WC run on hexagonal CdTe(10-10) surface, slab thickness = 16.1 Å finished: ionization potential = 5.33 eV; vs experimental value: CdTe (F-43m): ionisation energy 5.72 eV
r2SCAN+D3(BJ)-ATM run on molybdenum rhenium sulfide (MoReS4) (space group C2/m), 2D sheet, 1-layer-thick film finished: electronic density of states near the Fermi level (within about 0.2 eV) = 0.478 states/eV per atom
revPBE run on tantalum tin telluride (TaSnTe4) (space group P2/m), 2D sheet, 1-layer-thick film (remark: doubtful: the k-mesh, or the interpolation on it, may be too coarse) finished: electronic density of states near the Fermi level (within about 0.2 eV) = 0.253 states/eV per atom
MACE-MPA-0 (machine-learned potential) run on Cd3ZnS3Se (space group Amm2) finished: Voigt–Reuss–Hill shear modulus = 16.76 GPa, polycrystalline Young's modulus (Hill) = 45.36 GPa, frequency of the highest optical mode at Γ in the computed cell = 281.0 cm^-1, formation energy referenced to the Amm2 phases of Zn4S3Se and Cd4S3Se = 4.403 meV atom⁻¹, Poisson's ratio from the Hill-averaged bulk and shear moduli = 0.353, longitudinal sound speed in the polycrystalline material = 3.968 km/s
DFT-PBE run on HfNi4As2 (space group P42/mnm), (001) surface, 9.4 Å film finished: theoretical E_g = 0.00 eV
DFT-PBEsol run on gold copper antimonide (AuCuSb2), thin (10-10)-oriented layer, thickness ≈ 11 Å, In substituted for the outermost Sb (remark: doubtful) finished: electronic density of states near the Fermi level (within about 0.2 eV) = 0.394 states/eV per atom
DFT-PBE run on In3P2Sb (space group P2), V_P^× (site 2 of 3), 24-atom cell, chemical potentials of the pure elements finished: formation enthalpy = 1.91 eV
MACE-MPA-0 (machine-learned potential) run on KNaTaNbO6 (space group Pmmm) finished: θ_D from elastic constants = 602.9 K
MACE-MPA-0 (machine-learned potential) run on Si3Ge2Sn (space group P3m1), V_Sn^×, (0001) biaxial strain ε = +1% (indexed on the ordered crystal's axes), 24 atoms per cell, elemental reference states (remark: doubtful) finished: formation enthalpy = 1.28 eV
AM05 run on intermetallic NbZn3, thin (111)-oriented layer, thickness ≈ 9 Å, Ir substituted for the outermost Zn finished: electron work function = 5.06 eV
DFT (LDA) run on NaTl-type InNa(001) surface, slab thickness = 3.7 Å finished: electronic density of states near the Fermi level (within about 0.2 eV) = 0.484 states/eV per atom
MACE-MPA-0+D3(BJ) (machine-learned potential) run on In3NPAs(010) surface (space group Cm), slab thickness = 8.1 Å finished: surface formation energy = 0.73 J/m^2